First-principles data

Sr3BN3 in P4/mmm by HSE06 with spin–orbit coupling => equilibrium electron-hole pair density of the undoped crystal at 600 K 1.7e+14 cm⁻³
Ba4Bi3SbO12 in C2/m, No. 12 by HSE06 with spin–orbit coupling => equilibrium electron-hole pair density of the undoped crystal at 600 K 2.2e+14 cm⁻³
PtGeSe3 in C2/m, No. 12 by HSE06 with spin–orbit coupling => equilibrium electron-hole pair density of the undoped crystal at 600 K 8.2e+13 cm⁻³
CaRh2O4 in Pnma, No. 62 by r2SCAN with spin–orbit coupling (remark: The undoped crystal's own electrons and holes change the coefficient by 10 μV/K or more up to 10¹⁹ per cm³ at 900 K, and the second set's often at heavier doping and lower temperature too. Those values, of which some even have their sign reversed, hang on the gap, and on giving electrons and holes the same relaxation time. r2SCAN usually makes a gap too narrow. HSE06 gives these bands a gap of 2.76 eV; The holes are so heavy that they may hop rather than move in bands, which the calculation assumes) => equilibrium electron-hole pair density of the undoped crystal at 600 K 3.9e+15 cm⁻³
AsS2 in P21 by HSE06 with spin–orbit coupling => equilibrium electron-hole pair density of the undoped crystal at 900 K 3.7e+14 cm⁻³
BiCuP2Se6 in R-3, No. 148 by r2SCAN with spin–orbit coupling (remark: The undoped crystal's own electrons and holes change the coefficient by 10 μV/K or more up to 10¹⁸ per cm³ at 900 K, and the second set's often at heavier doping and lower temperature too. Those values hang on the gap, and on giving electrons and holes the same relaxation time. r2SCAN usually makes a gap too narrow) => equilibrium electron-hole pair density of the undoped crystal at 600 K 1.2e+15 cm⁻³
BaP4Te2 in Pnma by r2SCAN with spin–orbit coupling (remark: The undoped crystal's own electrons and holes change the coefficient by 10 μV/K or more up to 10¹⁸ per cm³ at 900 K, and the second set's often at heavier doping and lower temperature too. Those values hang on the gap, and on giving electrons and holes the same relaxation time. r2SCAN usually makes a gap too narrow. HSE06 gives these bands a gap of 1.64 eV) => equilibrium electron-hole pair density of the undoped crystal at 600 K 5.5e+14 cm⁻³
BaCuScSe3 in Cmcm, No. 63 by HSE06 with spin–orbit coupling => equilibrium electron-hole pair density of the undoped crystal at 600 K 6.2e+13 cm⁻³
vacancy-ordered double perovskite cesium hexaiodoplatinate by HSE06 with spin–orbit coupling => equilibrium electron-hole pair density of the undoped crystal at 600 K 5.7e+15 cm⁻³
BaYCuSeS2 in Cmcm, No. 63 by r2SCAN with spin–orbit coupling => equilibrium electron-hole pair density of the undoped crystal at 600 K 1.7e+14 cm⁻³
monoclinic NiP2 in C2/c by HSE06 with spin–orbit coupling => equilibrium electron-hole pair density of the undoped crystal at 600 K 1.4e+15 cm⁻³, equilibrium electron-hole pair density of the undoped crystal at 900 K 1.1e+17 cm⁻³
In4As3P in Pmm2 by HSE06 with spin–orbit coupling => equilibrium electron-hole pair density of the undoped crystal at 300 K 1.4e+13 cm⁻³
K3BP2 in C2/c, No. 15 by r2SCAN with spin–orbit coupling => equilibrium electron-hole pair density of the undoped crystal at 900 K 8.2e+14 cm⁻³
Ba2AgCuS2F2 in P-4m2 by r2SCAN with spin–orbit coupling => equilibrium electron-hole pair density of the undoped crystal at 900 K 8.5e+14 cm⁻³
ordered Ga0.2Al0.8Sb in Imm2, No. 44 by HSE06 with spin–orbit coupling => equilibrium electron-hole pair density of the undoped crystal at 600 K 6.7e+13 cm⁻³
Ba3SnP3 in P2_1/c, No. 14 by HSE06 with spin–orbit coupling => equilibrium electron-hole pair density of the undoped crystal at 600 K 2.1e+14 cm⁻³
La3(BO3)S3 in P-1, No. 2 by r2SCAN with spin–orbit coupling => equilibrium electron-hole pair density of the undoped crystal at 900 K 6e+14 cm⁻³
SrNb2O4 in Pbcm, No. 57 by r2SCAN with spin–orbit coupling => equilibrium electron-hole pair density of the undoped crystal at 600 K 2.8e+14 cm⁻³
HgGa2Se2 in R-3m by r2SCAN with spin–orbit coupling => equilibrium electron-hole pair density of the undoped crystal at 600 K 6.5e+13 cm⁻³
CdZn4Te5 in P3m1 by r2SCAN with spin–orbit coupling => equilibrium electron-hole pair density of the undoped crystal at 600 K 9.1e+13 cm⁻³
SrSnTa2O7 in I-4m2, No. 119 by HSE06 with spin–orbit coupling => equilibrium electron-hole pair density of the undoped crystal at 600 K 2.5e+14 cm⁻³
C11H9CuIN3O in P-1 by r2SCAN with spin–orbit coupling (remark: The undoped crystal's own electrons and holes change the coefficient by 10 μV/K or more up to 10¹⁹ per cm³ at 900 K, and the second set's often at heavier doping and lower temperature too. Those values, of which some even have their sign reversed, hang on the gap, and on giving electrons and holes the same relaxation time. r2SCAN usually makes a gap too narrow. HSE06 gives these bands a gap of 2.62 eV; The holes are so heavy that they may hop rather than move in bands, which the calculation assumes) => equilibrium electron-hole pair density of the undoped crystal at 600 K 4.8e+15 cm⁻³
GaTe in R-3m by HSE06 with spin–orbit coupling => equilibrium electron-hole pair density of the undoped crystal at 300 K 9.6e+12 cm⁻³
YInSe2 in R-3m, No. 166 by HSE06 with spin–orbit coupling => equilibrium electron-hole pair density of the undoped crystal at 600 K 9.7e+14 cm⁻³